Simulation summary

Task: estimate the r2SCAN+rVV10 result for KPbPS₄ [Pnma] (remark: has imaginary modes).
Answer: phonon ω_min (imaginary modes negative) -32 1/cm, frequency of the highest phonon mode 587 1/cm and highest LO phonon frequency at Γ 587 1/cm

Task: estimate the r2SCAN+U result for CaWF6 [R-3] (remark: has imaginary modes).
Answer: phonon ω_min (imaginary modes negative) -87 1/cm and frequency of the highest phonon mode 644 1/cm